HSE06@PBE gives the (110) surface plane of 3C-SiC (space group F-43m) (10.8 Å thick hydrogen-passivated film) an electron affinity of 2.91 eV. DFT (PBEsol) gives the (11-20) surface of SnGe3 (space group R3m) (6.3 Å film, hydrogen-capped) an electron affinity of 3.62 eV. r2SCAN meta-GGA gives the (101) surface plane of ThCr2Si2-type BaRu$_{2}$As$_{2}$ (d$_{slab}$ = 4.0 Å) an electron affinity of 4.15 eV. DFT (PBEsol) predicts that the (11-20) surface plane of Ba$_{2}$CaF$_{6}$ (space group P-3m1) (d$_{slab}$ = 6.3 Å) has an electron affinity of 0.82 eV. r2SCAN meta-GGA gives the (110) surface plane of zircon-type YAsO$_{4}$ (d$_{slab}$ = 7.5 Å) an electron affinity of 3.66 eV. PBE0@PBE predicts that the (11-20) surface plane of ordered AlAs$_{0.5}$Sb$_{0.5}$ (space group P3m1) (d$_{slab}$ = 4.2 Å) has an electron affinity of 3.18 eV. HSE06 hybrid DFT gives a 2D form of HfSe$_{2}$ an electron affinity of 4.79 eV. DFT-LDA predicts that the (100) surface plane of Sr$_{4}$MgZnN$_{4}$ (space group Cmmm) (d$_{slab}$ = 5.4 Å) has an electron affinity of 2.29 eV. DFT (PBE) predicts that the (100) surface of GaAl4As5 (space group Imm2) (8.0 Å film) has an electron affinity of 4.15 eV. HSE06 hybrid DFT predicts that a sheet of Hf6S10TeSe has an electron affinity of 4.80 eV. r2SCAN+rVV10 gives a 2D form of ordered Sn$_{0.75}$Ge$_{0.25}$Se$_{2}$ (space group P-3m1) (number of layers: 1) an electron affinity of 5.55 eV. PBE0@PBE gives a 2D form of HfZr$_{2}$Se$_{6}$ (space group R-3) (number of layers: 1) an electron affinity of 4.37 eV. DFT (PBE) predicts that the (010) surface plane of polar orthorhombic ZrO$_{2}$ (d$_{slab}$ = 15.3 Å) has an electron affinity of 3.70 eV. When ZrO2 (phase not stated) is measured, the electron affinity is 2.4 eV. r2SCAN+D3(BJ)-ATM gives a 2D form of Hf$_{2}$ZrSe$_{6}$ (space group C2/m) (3 ML) an electron affinity of 5.16 eV. DFT-LDA gives a sheet of InI (space group Cmcm) (3 layers) an electron affinity of 3.56 eV. WC gives a 2D form of ordered InSe$_{0.5}$S$_{0.5}$ an electron affinity of 4.22 eV. HSE06@PBE predicts that a 2D form of BiSbSe$_{2}$Te (space group P2/m) (number of layers: 1) has an electron affinity of 4.47 eV. r2SCAN meta-GGA gives the (11-20) surface plane of NaSnP (space group P6$_{3}$mc) (d$_{slab}$ = 3.9 Å) an electron affinity of 2.98 eV. vdW-DF-C09 gives a 2D form of ordered W$_{0.5}$Mo$_{0.5}$O$_{3}$ (space group Pm) (number of layers: 1) (remark: doubtful) an electron affinity of 7.15 eV. HSE06 hybrid DFT gives a 2D form of ordered Sb$_{2}$Se$_{1.5}$Te$_{1.5}$ (space group Pm) (2 ML) (remark: doubtful) an electron affinity of 3.83 eV. DFT (PBEsol) predicts that the (111) surface plane of vacancy-ordered double perovskite Rb$_{2}$SnBr$_{6}$ (d$_{slab}$ = 6.1 Å) has an electron affinity of 4.70 eV. PBE+D3(BJ) predicts that a 2D form of BiSbSeTe$_{2}$ (space group R3m) (2 ML) (remark: doubtful) has an electron affinity of 4.53 eV. DFT (PBE) gives the (0001) surface plane of Y$_{2}$O$_{3}$ (space group R-3c) (d$_{slab}$ = 5.1 Å) an electron affinity of 1.33 eV. As measured, Y2O3 (Ia-3) has an electron affinity of 1.84 eV. HSE06@PBE gives a (100) slab of SiO$_{2}$ (thickness: approx. 10 Å) an electron affinity of 3.40 eV. DFT (PBEsol) predicts that the (11-20) surface of Ga2AlPAs2 (space group P3m1) (4.0 Å film) has an electron affinity of 3.77 eV. DFT (PBE) predicts that a 2D form of PbBr$_{2}$ (space group R-3m) (2 ML) has an electron affinity of 4.45 eV. r2SCANh predicts that the (11-20) surface plane of delafossite CuInO$_{2}$ (d$_{slab}$ = 8.3 Å) has an electron affinity of 3.72 eV. DFT (PBEsol) predicts that the (10-10) surface plane of wurtzite ZnS (space group P6$_{3}$mc) (d$_{slab}$ = 16.4 Å) has an electron affinity of 3.76 eV. In the lab, ZnS (phase not stated) shows an electron affinity of 3.9 eV (300 K). DFT (PBEsol) gives the (001) surface plane of alpha-Sn (4.9 Å thick hydrogen-passivated film) an electron affinity of 3.74 eV. DFT (PBE) predicts that the (11-20) surface plane of KBiS$_{2}$ (space group R-3m) (d$_{slab}$ = 6.2 Å) has an electron affinity of 3.36 eV. DFT (PBEsol) gives the (010) surface plane of NbVO$_{5}$ (space group Cm) (d$_{slab}$ = 5.5 Å) an electron affinity of 4.79 eV. PBE+D3(BJ) predicts that the (100) surface plane of theta-Al$_{2}$O$_{3}$ (space group C2/m) (d$_{slab}$ = 17.4 Å) has an electron affinity of 2.55 eV. In experiments on Al2O3 (amorphous), the electron affinity is 3 eV.